Calculated properties

| Crystal | Symmetry | Theory | Result |
|---|---|---|---|
| Zr4SiC2Sb | P-6m2 | DFT (r2SCAN) | formation energy per atom -0.9 eV/atom |
| triclinic Rb2AgAsS4 | P-1, No. 2 | r2SCAN+rVV10 | modulus of elasticity in shear 9.3 GPa; Young's modulus E 24.4 GPa; Poisson's ratio ν 0.31; ρ 3.65 g/cc; bulk modulus 20.4 GPa; A^U 1.6 |
| monoclinic InBrCl4 | C2/c, No. 15 | r2SCAN+rVV10 | m*_e (∥ layers) 5.0 m_0; DOS effective mass m_d* of the conduction band 6.7 m_0; effective density of states at the conduction band edge at room temperature 4.3e+20 cm^-3; spacing of the two lowest CBs 0.01 eV; effective mass (holes) 3.4 m_0; intralayer hole effective mass 2.4 m_0 |
| orthorhombic Y6Pt2Al intermetallic | Immm, No. 71 | DFT (r2SCAN) | compression modulus 66 GPa |
| orthorhombic Ti3MoGa4 intermetallic | Pmn21, No. 31 | DFT (r2SCAN) | ε_2^inter(0.5 eV) 79; ε_2^inter(0.75 eV) 47; ε_2^inter(1 eV) 37; ε_2^inter(1.25 eV) 27; ε_2^inter(1.5 eV) 24; ε_2^inter(2 eV) 22 |
| monoclinic ordered Zr0.5Ti0.5Te2 | P2/m, No. 10 | r2SCAN+rVV10 | Zr 4d partial density of states at the Fermi level per eV per Zr atom 0.45; Ti 3d partial density of states at the Fermi level per eV per Ti atom 0.84; Te 5s partial density of states at the Fermi level per eV per Te atom 0.006; Te 5p partial density of states at the Fermi level per eV per Te atom 0.15 |
| tetragonal LaPdBN | P4/nmm, No. 129 | DFT (r2SCAN) | elastic stiffness C11 202 GPa; elastic stiffness C12 128 GPa; elastic stiffness C13 108 GPa; elastic stiffness C33 268 GPa; elastic stiffness C44 62.6 GPa; elastic stiffness C66 101 GPa |
| rhombohedral cesium lead niobium chloride Cs2PbNb6Cl18 | R-3, No. 148 | r2SCAN+rVV10 | effective mass of electrons 20.00 m_0 |
| cubic Hf(BH4)4 | P-43m, No. 215 | r2SCAN+rVV10 | cell volume per atom 9 Å3/atom |
| tetragonal yttrium platinum silver germanide Y2Pt3AgGe4 | P-4m2, No. 115 | DFT (r2SCAN) | n(Y 4d) per atom summed over filled states 2.1; E_F-referenced center of mass of the occupied Y 4d partial DOS -2.61 eV; n(Pt 5d) per atom summed over filled states 9.0; E_F-referenced center of mass of the occupied Pt 5d partial DOS -4.12 eV; n(Ag 4d) per atom summed over filled states 9.7; E_F-referenced center of mass of the occupied Ag 4d partial DOS -5.55 eV |
| monoclinic mercury osmium chloride HgOsCl6 | C2/c, No. 15 | r2SCAN+rVV10 | average QTAIM atomic volume of Hg 23.4 Å^3; average QTAIM atomic volume of Os 13.5 Å^3; average QTAIM atomic volume of Cl 28.0 Å^3 |
| tetragonal Cs2NbBr5Cl | I4mm, No. 107 | r2SCAN+rVV10 | occupied Cl 3p band center relative to the valence band maximum -4.02 eV |
| monoclinic TaNb2Se4S2 | Cm, No. 8 | r2SCAN+rVV10 | V_zz(Ta) -16.6 ×10²¹ V/m²; η_Q(Ta) 0.14; modulus of the tantalum nuclear quadrupole coupling e²Qq/h 1271 MHz; highest zero-field quadrupole resonance frequency of the Ta nuclei 272 MHz |
| rhombohedral YPdAuZn intermetallic | R3m, No. 160 | DFT (r2SCAN) | average net Bader charge per Y atom 1.79 e; average net Bader charge per Pd atom -0.93 e; average net Bader charge per Au atom -1.14 e; average net Bader charge per Zn atom 0.28 e |
| rhombohedral copper tin sulfide Cu4Sn7S16 | R3m, No. 160 | DFT (r2SCAN) | average net Bader charge per Cu atom 0.60 e; average net Bader charge per Sn atom 1.66 e; average net Bader charge per S atom -0.88 e |
| tetragonal SrNi4Ga2 intermetallic | I4/mcm, No. 140 | DFT (r2SCAN) | Sr 4d partial density of states at the Fermi level per eV per Sr atom 0.39; Ni 3d partial density of states at the Fermi level per eV per Ni atom 0.92; Ga 4s partial density of states at the Fermi level per eV per Ga atom 0.084; Ga 4p partial density of states at the Fermi level per eV per Ga atom 0.58 |
| monoclinic ordered Mg0.5Zn1.5Rh | P21/m, No. 11 | DFT (r2SCAN) | shortest Rh–Zn distance 2.54 angstrom; shortest Mg–Zn distance 2.63 angstrom; shortest Zn–Zn distance 2.65 angstrom |
| monoclinic Zn2GeSiN4 | P21, No. 4 | DFT (r2SCAN) | DOS effective mass m_d* of the conduction band 0.27 m_0; effective density of states at the conduction band edge at room temperature 3.6e+18 cm^-3; spacing of the two lowest CBs 2.31 eV; effective mass (holes) 1.8 m_0; m_dh* 3.4 m_0; VB effective density of states at room temperature 1.6e+20 cm^-3 |
| monoclinic calcium gallium silicide Ca2Ga2Si | C2/m, No. 12 | DFT (r2SCAN) | Ca 3d partial density of states at the Fermi level per eV per Ca atom 0.22; Ga 4s partial density of states at the Fermi level per eV per Ga atom 0.012; Ga 4p partial density of states at the Fermi level per eV per Ga atom 0.23; Si 3p partial density of states at the Fermi level per eV per Si atom 0.14 |
| tetragonal MnPt5Sn intermetallic | P4/mmm, No. 123 | DFT (r2SCAN) | ε_2^inter(3 eV) 15; ε_2^inter(5 eV) 6.0 |
| trigonal cesium cadmium iridium bromide CsCdIrBr6 | P312, No. 149 | hybrid DFT (HSE06) | theoretical minimum direct energy gap 3.46 eV; theoretical electronic band gap E_g with SOC included 3.25 eV; theoretical lowest direct bandgap including spin-orbit interaction 3.27 eV |
| monoclinic Pu2C2Cl | C2/c, No. 15 | DFT (r2SCAN) | N(E_F) with SOC 0.82 per eV per atom |
| tetragonal Cu2InBS4 | I-4, No. 82 | DFT (r2SCAN) | average net Bader charge per Cu atom 0.52 e; average net Bader charge per In atom 1.32 e; average net Bader charge per B atom 1.58 e; average net Bader charge per S atom -0.99 e |
| tetragonal Sc2ZnGa8 intermetallic | P4/mmm, No. 123 | DFT (r2SCAN) | compression modulus 78 GPa |
| orthorhombic calcium lanthanum silicide CaLaSi2 | Pmc21, No. 26 | DFT (r2SCAN) | elastic stiffness C44 37.8 GPa; elastic stiffness C55 58.1 GPa; elastic stiffness C66 40.4 GPa |
| tetragonal lithium thallium mercury fluoride Li2TlHgF8 | I-4m2, No. 119 | DFT (r2SCAN) | energy offset ΔE to the next same-spin valence band 0.14 eV |
| monoclinic LaSbO4 | P21/c, No. 14 | r2SCAN shifted to the HSE06 gap | RI at 589 nm (along a) 1.98; refractive index at 589 nm normal to the ab plane 2.02; refractive index along the b axis at 589 nm 2.03 |
| La3Rh2Au2Ge4 | Immm | DFT (r2SCAN) | average imaginary part of the interband relative permittivity (800–2500 nm) 23 |
| tetragonal Rb2K2OCl2 | I4/mmm, No. 139 | r2SCAN+rVV10 | VB1–VB2 splitting 0.00 eV |
| orthorhombic Sr3LaMnCrO8 | Amm2, No. 38 | r2SCAN+U | modulus of elasticity in shear 87.4 GPa; Young's modulus E 219 GPa; Poisson's ratio ν 0.25; ρ 5.79 g/cc; bulk modulus 147 GPa; A^U 0.06 |
| tetragonal chromium vanadium oxide CrV2O4 | I41/a, No. 88 | hybrid DFT (HSE06) | theoretical minimum direct energy gap 2.17 eV |
| NiAl3 | Pnma | DFT (r2SCAN) | CIE L* 81; a* (CIELAB colour) 3; b* (CIELAB color) -3; CIE 1976 a,b chroma 4 |